Q: What does ωB97M-V/SMD//B3LYP-D4 with no outer waters give for the neutral complex [Cr(C4H3O6)(H2O)3] in water (octahedral, quartet, ligand bound by 1 alcohol O and 2 carboxyl O, protonated at alcohol O; ligand, in any protonation state: L-tartrate)?
A: The IAO charge on Cr is 1.49 e, the IAO group charge of (2R,3R)-tartrate is -1.98 e, the average IAO charge per water ligand is 0.16 e, the partial charge on the most positive H atom from intrinsic atomic orbital analysis is 0.444 e and the net spin population (α − β) on Cr is 2.92.